DFT results

- wurtz-stannite AgCd<sub>2</sub>GaS<sub>4</sub>, Ti<sub>Ga</sub> defect, 1-in-4 replacement: r²SCAN ΔE<sub>sub</sub> -0.94 eV
- BaNi<sub>2</sub>SnSb(100) surface [P4/nmm], film thickness 9.0 Å: r²SCAN+rVV10 electron work function 3.75 eV
- Sr2SiF8 [C2/m]: sX-LDA calculated lowest direct bandgap 8.872 eV
- SrCu2GeSe4 [Ama2], B substituting for Ge, 1 in 4: PET-OMat-S (machine-learned potential) ΔE<sub>sub</sub> 0.81 eV